crystal	system	functional	result
the first transition state in the aqueous cleavage of the Si-C bond of Si(OH)3-CH2SiH3 (a cluster model of SiC or SiCO) by acid hydrolysis with H3O⁺	4 further explicit waters, etchant at 1 mol/L, direct path with no adduct; at this point: H transfer	B3LYP-D4/C-PCM	interatomic distance r(Si-C) for the bond to the departing group 1.930 Å; imaginary frequency magnitude 1188 cm^-1
gas-phase reaction SiCl(CH3)3 + N2H4 → SiCl(CH3)2(NHNH2) + CH4	-	ωB97X-D3(BJ)	bond length r(Si–C) (reactant 1, reacting bond) 1.86 Å; Si–C Mayer bond order in the first reactant (reacting bond) 1.15; Hirshfeld charge of Si in the first reactant 0.39 e; d(H–N) of the reacting bond in the second reactant 1.02 Å; Mayer bond index for the H-N bond that reacts in the second reactant 0.99
gaseous SiMeF	name: fluoro(methyl)silicon	ωB97X-D3(BJ)	internuclear separation R(Si–C) 1.886 Å; internuclear separation R(Si–F) 1.625 Å; angle subtended at Si by C and F 98 degrees
post-reaction complex for the gas-phase ligand metathesis AlH(CH3)2 + SiH2Cl2 → AlH2(CH3) + SiHCl2CH3	total electron spin 0	ωB97X-D3(BJ)	r(Si–C) for the bond made in the reaction 1.84 Å; Mayer bond order (MBO) of the Si–C bond created during the reaction 1.17